{"formula": "Zr2MoAu", "sg": "Fm-3m", "xc": "MS-PBEl", "N(E) within ~0.2 eV of EF [states/eV per atom]": 0.786, "average Fermi velocity [10⁵ m/s]": 4.154}
{"formula": "Y2Ga3N5", "sg": "Imm2", "xc": "r²SCAN", "remark": "without LO-TO splitting", "highest phonon wavenumber at q = 0 (without LO–TO splitting) [cm-1]": 747}
{"formula": "In2AgZn", "sg": "Pm", "xc": "LDA", "remark": "doubtful", "average Fermi velocity [10⁵ m/s]": 11.15}
{"formula": "Pd5Zn", "sg": "Cmmm", "xc": "r²SCAN+rVV10", "formation energy [eV per atom]": -0.25}
{"formula": "AuIn5", "sg": "P4/mmm", "xc": "r²SCAN", "formation energy [eV per atom]": -0.05}
{"formula": "Ti4AsPS4", "sg": "P2/m", "xc": "LDA", "remark": "doubtful: it includes the strain energy of another functional's geometry", "formation energy [eV per atom]": -1.30}
{"formula": "TiMoSi2C4", "sg": "P3m1", "xc": "optB88-vdW", "formation energy [eV per atom]": 0.04}
{"formula": "BeMg2ZnTe4", "sg": "P-42m", "xc": "GGA-PBEsol", "orientationally averaged electronic relative permittivity εr,∞": 6.914, "isotropically averaged refractive index n(λ → ∞)": 2.629, "birefringence Δn (ne − no)": -0.030}
{"formula": "Pt5Mg", "sg": "P4/mmm", "xc": "EAM (force field)", "cell volume per atom [A^3/atom]": 15.9}
{"formula": "Li2GaRhO4", "sg": "P2/m", "xc": "HSE", "minimum optical phonon frequency ω_min at the Γ point (imaginary modes negative) [cm-1]": 158.6}
{"formula": "In4AlAs4Sb", "sg": "R3m", "xc": "GGA-PBEsol", "remark": "without LO-TO splitting", "highest phonon wavenumber at q = 0 (without LO–TO splitting) [cm-1]": 341}
{"formula": "rhombohedral nickel carbide", "case": "(10-10) biaxial strain, ε = +2%", "xc": "HSEsol", "N(E) within ~0.2 eV of EF [states/eV per atom]": 0.366, "strain energy per atom [meV/atom]": 5.928, "⟨σ∥⟩ (tension positive) [GPa]": 5.300}
{"formula": "Y2PtGa", "sg": "Amm2", "xc": "HSE", "cell volume per atom [A^3/atom]": 22.9}
{"formula": "TaNi2", "sg": "Fd-3m", "xc": "PET-OMat-S (machine-learned potential)", "minimum optical phonon frequency ω_min at the Γ point (imaginary modes negative) [cm-1]": 81.51}
{"formula": "ordered In0.75Al0.25P0.5As0.5", "sg": "Amm2", "case": "under uniaxial strain of +1% in the [001] direction", "xc": "LDA", "theoretical energy gap [eV]": 0.28}
{"formula": "PdPtBr6", "sg": "R-3", "xc": "r²SCAN+rVV10+SOC", "theoretical energy gap [eV]": 0.00}